First-principles data

Formula; Symmetry; Case; Theory; Remark; Result
GaN(10-10), otherwise clean, with a single Mg in the closest top site of the same kind not bonded to the site; -; reaction H* + H* → H2(g) (recombinative desorption) at two bonded surface atoms (Ga-H and N-H), 1.32 nm² cell; r²SCAN+rVV10; not checked against measurements; "reaction energy (to the separated products) 1.78 eV; reaction energy (to the adsorbed products, before desorption) 1.63 eV; desorption energy of the gaseous product 0.15 eV"
TiSi; Pnma; interstitial In diffusion, axes b < c < a; optB86b-vdW on r²SCAN geometries; not checked against measurements; "migration barrier (along [100]) 2.05 eV; migration barrier (in all three dimensions) 2.62 eV; solution energy at the highest saddle (against bulk In) 7.75 eV; energy of the true interstitial above the lowest form, where it takes a host atom's site 1.75 eV; migration barrier as a true interstitial, never resting on a host atom's site 0.88 eV"
the reaction SiH2Cl2* → SiH2Cl* + Cl* on Si-terminated tetragonal WSi2(112) precovered with 12.9 O per nm²; -; 1.24 nm² cell; optB88-vdW//rev-vdW-DF2; "the same calculation in rev-vdW-DF2 missed its lab check on clean surfaces' barriers; the barrier may be too high, as the path starts above the reactants' lowest state; the surface itself rearranges; the layer rearranges into a higher form than its reference, and a lower one may exist; may include a further rebuilding of the surface"; energy of the transition state relative to the gas-phase reactant 2.06 eV
w-AlN; -; V_N-Y_Al associate, charge +1; r2SCAN meta-GGA; leaves out electrons in basins with no nucleus; Bader charge of N (mean over 2 atoms 3.6 Å from the defect's centre) -2.40 e
gas-phase reaction SiI(CH3)2(N(CH3)2) + HI → SiI2(CH3)(N(CH3)2) + CH4; -; -; ωB97M-V//ωB97X-D3(BJ); this method missed its lab check on activation energies; activation enthalpy at 298 K (from separated reactants, singlet path) 164.7 kJ/mol
a single Al adatom on bare MgO(100); -; -; GGA-PBEsol; the same calculation in r2SCAN+rVV10 missed its lab check on barriers; hopping diffusion barrier in the easiest direction 0.374 eV
Ir(111) (clean); -; "band of the C-H stretch of CH3 bonded to N (the lower in wavenumber of 2 such; 3 modes per cell) at the reacting site after the step Hf(NMe2)4 → Hf(NMe2)3* + NMe2*, 1.0 nm² cell"; GGA-PBEsol; "such values missed their lab check in r2SCAN+rVV10; the product may have lower forms"; harmonic wavenumber (intensity-weighted mean) 2746 cm-1
bare wurtzite ZnO(10-10); -; ordered monolayer of the phosphonic acid C11H26NO3P (R-PO(OH)2 → RPO3H* + H*, R = 11-aminoundecyl, H* on a surface anion), 2.98 molecules per nm², 1 per cell; rev-vdW-DF2; not checked against measurements; "reaction energy per molecule (from the uncoated surface and the gas, negative if favourable) -4.08 eV; reaction energy per area (from the uncoated surface and the gas, negative if favourable) -12.2 eV/nm²"
the reaction MoOCl4* → MoCl4* + O* on Si-terminated tetragonal MoSi2(112) precovered with 16.9 Si per nm²; -; 1.24 nm² cell; optB88-vdW//rev-vdW-DF2; "this method puts whole depositions too far uphill; the surface itself rearranges; the layer rearranges into a lower form than its reference; the layer has a lower arrangement that the search missed"; reaction energy (each species adsorbed separately) -1.49 eV
SiH3CH3 on Si-terminated CoSi2(111) with 1.8 preadsorbed PF3 per nm²; -; 1.12 nm² cell; rev-vdW-DF2; this method missed its lab check on clean surfaces; "adsorption energy (negative if bound) -0.33 eV; change in adsorption energy from the clean surface (positive if weaker) -0.06 eV"
HfZrO4; Pc; Ta_Hf-La_Zr associate, polar orthorhombic phase, Hf and Zr in alternate (001) planes, charge -1, spin 1/2, about C1 symmetry, nucleus: O with 1 Ta at 2.05 Å, 1 Zr at 2.15 Å and 1 Hf at 2.17 Å, 2.05 Å from the atom with the most spin; HSE06 hybrid DFT; -; net p spin on the atom (in its PAW sphere) 0.004 electrons
Ge(100) 2×1 with both atoms of every dimer bearing one H, and Cl in place of 4.7 H per nm²; -; removal of one surface atom as GeCl4(g), 1.28 nm² cell; HSE06//r²SCAN+rVV10; "not checked against measurements; an upper bound"; removal energy (at the easiest site found, with any ligands taken from the surface) 4.21 eV
amorphous In-Ga-Zn oxide (In:Ga:Zn = 1:3:6); -; "Zn atom (neighbours O at 1.89 and 1.90 Å; nearest metal Zn at 2.63 Å; 1.75 Å from the defect) with the most spin in its sphere at an O vacancy with one H 4.0 Å away (charge 0; as H on metal; the missing O was bonded to 1 Ga and 3 Zn; the metals nearest to the vacant site are Zn at 1.6 Å, Zn at 1.7 Å, Zn at 1.8 Å, Zn at 3.5 Å and Zn at 3.5 Å)"; LAK on r²SCAN geometries; "not checked against measurements; a learned potential made the glass; the isotropic part lacks core polarization; this form is never the stable one in HSE06"; "isotropic ⁶⁷Zn hyperfine coupling 456 MHz; principal ⁶⁷Zn hyperfine value (smallest in size) 444 MHz; principal ⁶⁷Zn hyperfine value (middle in size) 447 MHz; principal ⁶⁷Zn hyperfine value (largest in size) 477 MHz"
hydroxylated (0001) surface of hexagonal La2O3 with 10.0 OH groups per nm²; -; "O atom (in C5H7O2; bonded to C, and to 2 La of the surface) of reacted acetylacetone (enol) (split into C5H7O2 (on La) and H (on O)), coverage 0.83 per nm²"; r²SCAN+rVV10; "one of several forms of this termination; the surface is metastable, as it has a lower form; other products may be lower"; "bond length O-C 1.28 Å; shortest bond length O-La (to the surface) 2.60 Å; longest bond length O-La (to the surface) 2.65 Å; height above the adsorbate-free surface's top heavy atom 0.3 Å"
gas-phase reaction of (η5-C5H5)In with PH3 to form In(PH2) and C5H6; -; -; ωB97X-D3(BJ); -; "In-C distance (reacting bond in the first reactant) 2.59 Å; In-C Mayer bond order (reacting bond in the first reactant) 1.35; Hirshfeld charge on the In in the first reactant 0.23 e; H-P distance (reacting bond in the second reactant) 1.42 Å; H-P Mayer bond order (reacting bond in the second reactant) 0.98"
reaction of adsorbed AlI3 with adsorbed CuI to form adsorbed AlI4 and an adsorbed copper atom on Al/Cu-terminated η2-CuAl(001), with cell axes ordered b < c < a; -; -; harmonic transition-state theory on optB88-vdW//rev-vdW-DF2; "the same calculation in rev-vdW-DF2 missed its lab check on barriers; only an estimate, as no saddle converged; further bonds break past the saddle"; "log10 of the forward rate constant in s⁻¹ (200 °C, per site at unit coverages) 2.0; log10 of the forward rate constant in s⁻¹ (300 °C, per site at unit coverages) 3.9; log10 of the forward rate constant in s⁻¹ (400 °C, per site at unit coverages) 5.3; log10 of the backward rate constant in s⁻¹ (300 °C, per site at unit coverages) 6.7"
C-for-Si substitution in the near-interface region of the Al2O3/4H-SiC(0001) stack; -; 3.4 Å into the 4H-SiC from interface 1, the Si face, (0001), of 4H-SiC against Al2O3, at a site bonded to 4 C; HISS; "one site in one model; one charge is only metastable; the same calculation in HSE06 missed its lab check"; "transition level above valence band of 4H-SiC (0/-1) 4.03 eV; transition level above valence band of 4H-SiC (0/-2) 3.83 eV"
structurally distorted (100)-oriented cubic TaN with a bare surface; -; "surface N atom (bonded to 4 Ta, and to B of the adsorbate; 0.2 Å above the adsorbate-free surface's top heavy atom) beside intact adsorbed BCl3, coverage 0.65 per nm²"; RPBE ΔSCF on r²SCAN+rVV10 geometries; "its lab check passed, but had no case like this; the thin slab distorts; the surface is metastable, as it has a lower form; the slab is probably too thin, so it may be 0.4 eV off; a bond of the surface opens"; "core-level N 1s binding energy (from the Fermi level, calibrated to one measured line) 398.25 eV; core-level N 1s binding-energy shift (relative to the substrate's own line) -0.20 eV"
Si0.5Ge0.5(100)-(2×1) with one H per dimer atom plus 0.8 additional O per nm²; -; recoil ejection of SiHO from the surface, kick along the outward normal to the group SiHO as a whole with ligands that it shared with its neighbours, which has 1 Si-Si, 1 Si-Ge and 1 O-Si bonds to the surface and whose Si lies 1.38 Å below the highest atom, 1.22 nm² cell at 0 K, one trajectory after a recoil of 10.59 eV; r²SCAN molecular dynamics; -; "magnetic moment within the SiHO's atomic spheres (at 90.25 fs) 0.00 μB; magnetic moment within the SiHO's atomic spheres (at 112.59 fs) 0.40 μB; magnetic moment within the SiHO's atomic spheres (at 136.32 fs) 0.44 μB"
gaseous i-C3F7I; -; name: heptafluoro-2-iodopropane; G0W0@ωB97X-D3(BJ)//ωB97X-D3(BJ); not checked against measurements; "binding energy of occupied level 17 (counted from the highest, with levels of like energy grouped) 26.9 eV; binding energy of occupied level 18 (counted from the highest, with levels of like energy grouped) 39.1 eV"
m-HfO2; -; point defect Ni_i, in its lowest form at each charge; DD-r²SCAN; not checked against measurements; "transition level above valence band (+2/+1) 3.11 eV; pressure coefficient of the transition level's height above the valence band (+2/+1) 3 meV/GPa; pressure coefficient of the transition level's depth below the conduction band (+2/+1) 4 meV/GPa"
one Si atom on a free-standing trigonal prismatic (1H) WS2 monolayer with one top-plane S atom removed; -; -; transition-state theory on r²SCAN+rVV10; "not checked against measurements; bonds of the sheet break open; the atom probably desorbs more easily than it passes; assumes that the spin changes freely; rough, by a factor of ten or more; no tunnelling"; "log10 of the rate of crossing the barrier through the sheet in s⁻¹ (from where it lands from above, 25 °C) -62.3; log10 of the prefactor for crossing the barrier through the sheet in s⁻¹ (from where it lands from above, 25 °C) 12.4; log10 of the rate of crossing the barrier through the sheet in s⁻¹ (from where it lands from above, 400 °C) -20.6; log10 of the prefactor for crossing the barrier through the sheet in s⁻¹ (from where it lands from above, 400 °C) 12.5"
4H-SiC; P63mc; B on Si's site next to Mg on Si's site, 4H polytype, charge -2, spin 1/2, on the quasi-cubic site of Si and the quasi-cubic site of Si, about C1 symmetry, nucleus: Mg with 4 C at 2.07 to 2.20 Å, part of the defect, 2.2 Å from the atom with the most spin; DD-PBE0 on HSE06 geometries; -; "quadrupole coupling eQVzz/h of ²⁵Mg 13.7 MHz; net spin on the atom (in its Voronoi cell) 0.061 electrons"
second transition state in the aqueous cleavage of the Si-O bond of Si(OH)2F-OH by HF with H3PO4; -; "3 further explicit waters, etchant at 1 mol/L, its parts already together, associative path; at this point: H transfer"; B3LYP-D4/C-PCM; -; "Si-O distance (bond to the leaving group) 1.688 Å; magnitude of the imaginary frequency 540 cm-1"